DFT results

Within PBEsol+SOC, Mn$_{2}$CrSi (Fm$\bar{3}$m) is found to have a mean density of states in a window of roughly ±0.2 eV centred on E$_{F}$ of 0.891 states/eV per atom. Within HISS, CaYIr4 (F-43m) (+3% biaxial strain in the (001) plane, other dimensions held) (remark: doubtful: this method may have relaxed the cell to another structure than the given one) is found to have a mean density of states in a window of roughly ±0.2 eV centred on E$_{F}$ of 0.570 states/eV per atom, an elastic strain energy of 36.62 meV per atom and an average in-plane normal stress (+ tensile, − compressive) of 10.65 GPa. InCuZr (P6$_{3}$mc) (at the lattice parameters of ZrAuIn) was studied in vdW-DF3-opt2, where its mean density of states in a window of roughly ±0.2 eV centred on E$_{F}$ equals 0.466 states/eV per atom. Within PBEsol+SOC, Al$_{2}$Pt$_{3}$Mo (P4/mmm) is found to have a mean density of states in a window of roughly ±0.2 eV centred on E$_{F}$ of 0.496 states/eV per atom. MoWY$_{2}$ (P4mm) was studied in r2SCAN meta-GGA, where its mean density of states in a window of roughly ±0.2 eV centred on E$_{F}$ equals 0.944 states/eV per atom, its Fermi velocity averaged over the Fermi surface equals 3.307 10⁵ m/s, its direction-averaged ω$_{p}$ equals 4.043 eV, its ħω_p,ab equals 4.401 eV, its intraband plasma frequency ω$_{p}$ (E ∥ c) equals 3.211 eV and its direction-averaged ρλ equals 12.79 10⁻¹⁶ Ω m². Within r²SCAN+rVV10, NiRu$_{2}$ (C2/c) is found to have a mean density of states in a window of roughly ±0.2 eV centred on E$_{F}$ of 0.992 states/eV per atom. Al$_{2}$ZnZr (P4/mmm) was studied in optB88-vdW, where its mean density of states in a window of roughly ±0.2 eV centred on E$_{F}$ equals 0.247 states/eV per atom and its Fermi velocity averaged over the Fermi surface equals 8.191 10⁵ m/s. Ti2InAlC (P4/mmm) was studied in WC, where its mean density of states in a window of roughly ±0.2 eV centred on E$_{F}$ equals 0.749 states/eV per atom. Within optB88-vdW, Ga$_{2}$Pt$_{2}$ScSr (P$\bar{3}$m1) is found to have a mean density of states in a window of roughly ±0.2 eV centred on E$_{F}$ of 0.587 states/eV per atom. Within r²SCAN-L, ZrTaTi<sub>2</sub>Ge<sub>2</sub> (P4mm) is found to have a mean density of states in a window of roughly ±0.2 eV centred on E$_{F}$ of 0.722 states/eV per atom. HfFe5 (F-43m) (at 5 GPa) was studied in OFR2, where its mean density of states in a window of roughly ±0.2 eV centred on E$_{F}$ equals 0.639 states/eV per atom, its spin polarization near the Fermi level equals -16.97 % and its maximum local spin moment equals 2.880 μB. Mo$_{2}$Zr$_{2}$CN$_{3}$ (Cmmm) was studied in r2SCAN meta-GGA, where its mean density of states in a window of roughly ±0.2 eV centred on E$_{F}$ equals 0.496 states/eV per atom. Within HSE06 hybrid DFT, Pt$_{2}$ZrS$_{2}$Te$_{4}$ (P3m1) (P = 0.5 GPa) is found to have a mean density of states in a window of roughly ±0.2 eV centred on E$_{F}$ of 0.236 states/eV per atom. Within optB88-vdW, CsCl-type GaCo (+4.5% [001]/[110] shear strain) is found to have a mean density of states in a window of roughly ±0.2 eV centred on E$_{F}$ of 0.777 states/eV per atom, a Fermi velocity averaged over the Fermi surface of 2.488 10⁵ m/s, an elastic strain energy of 7.433 meV per atom and a shear stress σ$_{s}$ of 4.323 GPa. Sn$_{4}$Co (Ccce) (at the lattice parameters of AuSn$_{4}$) was studied in r2SCAN meta-GGA (remark: doubtful), where its mean density of states in a window of roughly ±0.2 eV centred on E$_{F}$ equals 0.633 states/eV per atom. fcc Ca (Fm-3m) (+3% uniaxial strain along [111]) was studied in OFR2, where its mean density of states in a window of roughly ±0.2 eV centred on E$_{F}$ equals 1.202 states/eV per atom, its Fermi velocity averaged over the Fermi surface equals 4.307 10⁵ m/s, its direction-averaged ω$_{p}$ equals 4.614 eV, its ħω_p,ab equals 4.686 eV, its intraband plasma frequency ω$_{p}$ (E ∥ c) equals 4.466 eV and its direction-averaged ρλ equals 12.19 10⁻¹⁶ Ω m².